First-principles data

formula & space group & method & result \\
\hline
triclinic Cs2ZnP2Se6 & P-1, no. 2 & r²SCAN+rVV10 & mean Bader charge (Cs) 0.81 e; mean Bader charge (Zn) 0.79 e; mean Bader charge (P) 0.42 e; mean Bader charge (Se) -0.54 e \\
CrFe14Si & Cmmm & DFT-r2SCAN & mean Bader charge (Cr) 0.54 e; mean Bader charge (Fe) -0.01 e; mean Bader charge (Si) -0.40 e \\
CeOI & P4/nmm & r²SCAN+rVV10 & mean Bader charge (Ce) 2.03 e; mean Bader charge (O) -1.33 e; mean Bader charge (I) -0.69 e \\
cubic Sr2HfTcO6 & Fm-3m, no. 225 & DFT-r2SCAN & mean Bader charge (Sr) 1.64 e; mean Bader charge (Hf) 2.65 e; mean Bader charge (Tc) 2.15 e; mean Bader charge (O) -1.35 e \\